Calculated properties

Compound & Symmetry & Case & Method & Workfunction [eV] \\
\hline
ThRuSi$_2$ & P2$_1$/m, no. 11 & (102) surface plane & r²SCAN & 3.9 \\
SrIr$_2$In$_5$ & Immm, no. 71 & (010) surface plane & r²SCAN & 3.7 \\
hexagonal FeGe & - & (10$\bar{1}$3) surface plane & r²SCAN & 4.7 \\
Bi$_2$Sb$_2$S$_3$ & R$\bar{3}$m, no. 166 & (10$\bar{1}$7) surface plane & r2SCAN+rVV10 & 4.3 \\
LaTi$_2$Ir$_2$ & I4/mmm, no. 139 & (103) surface plane & r²SCAN & 3.3 \\
Mn$_3$As & Cmcm, no. 63 & (010) surface plane & r²SCAN & 3.6 \\
Sc$_6$Ni$_2$In & Immm, no. 71 & (101) surface plane, non-spin-polarized & r²SCAN & 3.8 \\
V8Co & R-3 & (5-4-13) surface & r²SCAN & 4.0 \\
Mn$_2$FeGa$_3$ & P4/mmm, no. 123 & (103) surface plane & r²SCAN & 4.5 \\
HfVW & Imma, no. 74 & (001) surface plane & r²SCAN & 3.7 \\
BaFe$_2$P$_2$ & I4/mmm, no. 139 & (001) surface plane & r²SCAN & 1.5 \\
Y$_4$Ni$_3$C$_5$ & C2/m, no. 12 & (201) surface plane, non-spin-polarized & r²SCAN & 3.4 \\